r²SCAN predicts that an O atom (bonded to 1 In and 3 Zn; 3.14 Å from the defect) at interstitial H (charge -1; as a hydroxyl; nearest metals Zn at 2.5 Å, Zn at 2.5 Å, Ga at 2.7 Å, In at 2.9 Å and Ga at 3.0 Å) in amorphous form of InGaZnO4 (remark: not checked against measurements; a learned potential made the glass; it may ionize in a larger cell; metals trap two of the electrons, and in HSE06 such forms are almost never as stable as charge +1; without the cell's charged background, about 0.2 eV higher per unit of positive charge; with the core hole its sign may differ) has an O 1s binding energy shift in the initial-state approximation, relative to the O mean in the pristine film of -0.36 eV and a change in the atom's initial-state O 1s binding energy on introducing the defect of 0.31 eV.